Q: What does a mean-field microkinetic model on r2SCAN+rVV10//rev-vdW-DF2 (worse than guessing on published processes) give for the CpRh(η4-C4H6)/N₂H₄ thermal ALD process for Rh on Rh(111) (doses: 10 Pa for 2 s then 100 Pa for 10 s, with 5 s purges) (remark: this model missed its lab check; the precursor already loosens a ligand as it lands; the model has no sink for the precursor's carbon, so any that stays limits growth; the slab's lower magnetic state isn't used)?
A: The lower limit of the ALD temperature window (scanned from 50 to 400 °C) is 400 °C.

Q: What does a mean-field microkinetic model on optB88-vdW//rev-vdW-DF2 (worse than guessing on published processes) give for the Mo(allyl)Cp(CO)2/O₃/H₂ thermal ALD process for Mo on Mo(110) (doses: 10 Pa for 2 s then 100 Pa for 10 s then 100 Pa for 10 s, with 5 s purges) (remark: this model missed its lab check; the precursor already loosens a ligand as it lands; the model has no sink for the precursor's carbon, so any that stays limits growth; saturation is unsure, as dense layers rebuild the surface)?
A: The lower limit of the ALD temperature window (scanned from 50 to 400 °C) is 350 °C.

Q: What does a mean-field microkinetic model on rev-vdW-DF2 (worse than guessing on published processes) give for Ru(cod)(CO)₃/O₂ thermal ALD of Ru on Ru(0001) with an additional NH₃ step after each O₂ pulse (doses: 10 Pa for 2 s then 100 Pa for 10 s then 100 Pa for 10 s, with 5 s purges, cod: 1,5-cyclooctadiene) (remark: this model missed its lab check; the model has no sink for the precursor's carbon, so any that stays limits growth; rests on which adsorbates are assumed to crowd each other; the precursor may go on decomposing, so the real window may end far lower; the film may be impure; near this end, the cycles swing, perhaps falsely, and their mean is taken)?
A: The lower limit of the ALD temperature window (scanned from 50 to 400 °C) is 350 °C.

Q: What does a mean-field microkinetic model on rev-vdW-DF2 (worse than guessing on published processes) give for thermal ALD of Ir on Ir(111) using IrH(CO)₄ and O₃ (doses: 10 Pa for 2 s then 100 Pa for 10 s, with 5 s purges) (remark: this model missed its lab check; the model has no sink for the precursor's carbon, so any that stays limits growth; saturation is unsure, as dense layers rebuild the surface; the film may be impure)?
A: The lower limit of the ALD temperature window (scanned from 50 to 400 °C) is 50 °C.